Calculated properties

## In in place of Ge at the interface of GeO2 on Ge(001), 1.55×10¹⁴ per cm²
r²SCAN results
remark: a nearly equal site gives another shift; energies inside the insulator are largely the cost of charging the slab; a lone dopant may differ; an idealized interface; this method failed its lab check
dopant energy on the Ge sublattice deep inside GeO2, relative to the primary interface site: 2.11 eV

## interstitial sodium at a graded SiO2/Si(110) interface, 1.59 × 10¹⁴ atoms per square centimeter
HSE06 results
remark: energies inside the insulator are largely the cost of charging the slab; an idealized interface; this method failed its lab check
E(interstitial in Si interior) − E(main interface site): 2.31 eV
ΔE (interface interstitial minus main interface site): 0.00 eV

## NiSi2(111)/Si(111) interface (type B) with Pd substituted for Ni, 1.95 × 10¹⁴ atoms per square centimeter
r²SCAN results
remark: another sort of site lies lower; an idealized interface; this method failed its lab check
E(interstitial in Si interior) − E(main interface site): 1.32 eV
energy for Ni-site substitution in the second NiSi2 atomic layer with respect to the main interfacial site: 0.00 eV
dopant energy on the Ni sublattice deep inside NiSi2, relative to the primary interface site: 0.32 eV
dopant energy on the Si sublattice deep inside NiSi2, relative to the primary interface site: -0.10 eV

## O (interstitial) at the boundary between the Si0.75Ge0.25 layer and the underlying Si(001), 1.69 × 10¹⁴ atoms per square centimeter
HSE06 results
remark: the alloy is an ordered stand-in; a nearly equal site gives another shift
E(interstitial in Si interior) − E(main interface site): 0.05 eV
ΔE (interface interstitial minus main interface site): 0.00 eV
E_rel of an interstitial in the Si0.75Ge0.25 interior vs. the main interface site: -0.02 eV

## Ga substituting for Si at the Al(001)/Si(001) interface, 1.69 × 10¹⁴ atoms per square centimeter
r²SCAN results
remark: another sort of site lies lower; the contact is strongly strained; an idealized interface; this method failed its lab check
site energy when replacing a host atom in the second aluminum atomic layer, with the main interface site taken as zero: -0.17 eV
energy difference ΔE for Al-site substitution in bulk-like Al, measured from the main interface site: 0.07 eV

## P substituting for Ge or Si at the PtSi(110)/Si0.5Ge0.5(111) interface, 1.25 × 10¹⁴ atoms per square centimeter
r²SCAN results
remark: a lone dopant may differ; an idealized interface; this method failed its lab check
relative energy when substituting for Si in the first PtSi atomic layer (main interface site = 0): 0.00 eV
dopant energy on the Si sublattice deep inside PtSi, relative to the primary interface site: 1.86 eV

## Sb in place of Si at the interface of MoSi2(110) on Si(001), 1.12×10¹⁴ per cm²
r²SCAN results
remark: an idealized interface; this method failed its lab check
energy difference ΔE for Si-site substitution in bulk-like Si, measured from the main interface site: 0.94 eV
E(Si site, 7th Si atomic layer) − E(main interface site): 0.73 eV
E(Si site, 3rd atomic layer of Si) − E(main interface site): 0.13 eV
site energy when replacing a host atom in the second silicon atomic layer, with the main interface site taken as zero: 0.12 eV
site energy w.r.t. the main interface site (substitutional, 1st Si atomic layer): 0.00 eV
dopant energy on the Si sublattice deep inside MoSi2, relative to the primary interface site: 2.17 eV

## P in place of Si at the interface of PtSi(001) on Si(001), 0.84×10¹⁴ per cm²
HSE06 results
remark: an idealized interface; the same calculation in r2SCAN failed its lab check
energy difference ΔE for Si-site substitution in bulk-like Si, measured from the main interface site: 0.98 eV
E(Si site, 3rd atomic layer of Si) − E(main interface site): 0.15 eV
site energy when replacing a host atom in the second silicon atomic layer, with the main interface site taken as zero: 0.03 eV
site energy w.r.t. the main interface site (substitutional, 1st Si atomic layer): 0.00 eV
dopant energy on the Si sublattice deep inside PtSi, relative to the primary interface site: 2.02 eV

## Ge→B substitution at the PdGe(001)/Ge(111) junction interface, 1.2 × 10¹⁴ atoms per square centimeter
HSE06 results
remark: an idealized interface; the same calculation in r2SCAN failed its lab check
energy difference ΔE for Ge-site substitution in bulk-like Ge, measured from the main interface site: 0.54 eV
E(Ge site, 3rd atomic layer of Ge) − E(main interface site): 0.16 eV
site energy when replacing a host atom in the second germanium atomic layer, with the main interface site taken as zero: 0.03 eV
site energy w.r.t. the main interface site (substitutional, 1st Ge atomic layer): 0.00 eV
dopant energy on the Ge sublattice deep inside PdGe, relative to the primary interface site: 1.21 eV

## Mg_Ge or Mg_Si at the Si0.5Ge0.5/Si(111) interface, 1.95 × 10¹⁴ atoms per square centimeter
HSE06 results
remark: the alloy is an ordered stand-in
energy difference ΔE for Si-site substitution in bulk-like Si, measured from the main interface site: 0.52 eV
relative energy when substituting for Si in the first Si0.5Ge0.5 atomic layer (main interface site = 0): 0.02 eV
energy for Si-site substitution in the second Si0.5Ge0.5 atomic layer with respect to the main interfacial site: 0.00 eV
dopant energy on the Si sublattice deep inside Si0.5Ge0.5, relative to the primary interface site: -0.05 eV

## hydrogen interstitial at the interface between In0.5Ga0.5As and the InP(001) substrate, 1.43 × 10¹⁴ atoms per square centimeter
r²SCAN results
E_rel of an interstitial in the InP interior vs. the main interface site: 0.02 eV
ΔE (interface interstitial minus main interface site): 0.00 eV
E_rel of an interstitial in the In0.5Ga0.5As interior vs. the main interface site: -0.04 eV

## Si→Al substitution at the MoSi2(110)/Si(001) junction interface, 1.12 × 10¹⁴ atoms per square centimeter
r²SCAN results
remark: an idealized interface; this method failed its lab check
energy difference ΔE for Si-site substitution in bulk-like Si, measured from the main interface site: 1.48 eV
E(Si site, 7th Si atomic layer) − E(main interface site): 1.41 eV
E(Si site, 3rd atomic layer of Si) − E(main interface site): 0.62 eV
site energy w.r.t. the main interface site (substitutional, 1st Si atomic layer): 0.50 eV
energy for Si-site substitution in the second MoSi2 atomic layer with respect to the main interfacial site: 0.00 eV
dopant energy on the Si sublattice deep inside MoSi2, relative to the primary interface site: 0.38 eV

## Te substituting for Si at the NiSi2(001)/Si(001) interface, 1.69 × 10¹⁴ atoms per square centimeter
HSE06 results
remark: a lone dopant may differ; an idealized interface; the same calculation in r2SCAN failed its lab check
energy difference ΔE for Si-site substitution in bulk-like Si, measured from the main interface site: 0.13 eV
E(Si site, 3rd atomic layer of Si) − E(main interface site): 0.13 eV
site energy when replacing a host atom in the second silicon atomic layer, with the main interface site taken as zero: 0.05 eV
site preference energy for Si substitution in the interface, measured from the main interface site: 0.00 eV
dopant energy on the Si sublattice deep inside NiSi2, relative to the primary interface site: 1.15 eV

## Ge→Te substitution at the NiGe(010)/Ge(001) junction interface, 1.55 × 10¹⁴ atoms per square centimeter
r²SCAN results
remark: a lone dopant may differ; an idealized interface; this method failed its lab check
dopant energy on the Ge sublattice deep inside NiGe, relative to the primary interface site: 0.53 eV

## GeO2/Ge(001) heterojunction with As replacing an interfacial Ge atom, 1.55 × 10¹⁴ atoms per square centimeter
r²SCAN results
remark: a nearly equal site gives another shift; energies inside the oxide are probably several eV too high; an idealized interface; this method failed its lab check
dopant energy on the O sublattice deep inside GeO2, relative to the primary interface site: 0.48 eV

## Ga in place of Si at the interface of Y3Si5(0001) on Si(111), 1.3×10¹⁴ per cm²
r²SCAN results
remark: a nearly equal site gives another shift; an idealized interface; this method failed its lab check
energy difference ΔE for Si-site substitution in bulk-like Si, measured from the main interface site: 0.82 eV
substitutional dopant energy in the sixth silicon atomic layer from the interface, referenced to the primary interface site: 0.65 eV
E(Si site, 3rd atomic layer of Si) − E(main interface site): 0.36 eV
site energy when replacing a host atom in the second silicon atomic layer, with the main interface site taken as zero: 0.00 eV
site energy w.r.t. the main interface site (substitutional, 1st Si atomic layer): 0.17 eV
ΔE (interface interstitial minus main interface site): 0.30 eV